We ran r2SCAN meta-GGA on ordered Ba$_{0.5}$Sr$_{0.5}$ZrAs$_2$O$_8$ in C2/m, no. 12 and found that its volume is 16 Å3/atom.
We ran r2SCAN+D4 on Al$_7$As$_6$Sb in R3m, no. 160 and found that its calculated widest DOS gap near the Fermi level E$_F$ is 0.798 eV and its calculated gap between the highest occupied and lowest unoccupied levels is 0.798 eV.
We ran DFT (PBEsol) on Rh-site Mn ($\mathrm{Mn_{Rh}}$) (12-fold site) in Rh$_3$CuGa$_4$ in C2/m, no. 12 (1 in every 12 substituted) and found that its energy of substitution is 1.3 eV.
When Sr$_2$Au$_2$Al(100) in Fdd2, no. 43 (8.1 Å thick layer) is calculated with r2SCAN+D4+SOC (remark: doubtful: it includes the strain energy of another functional's geometry), the surface energy γ is 0.8 J m-2.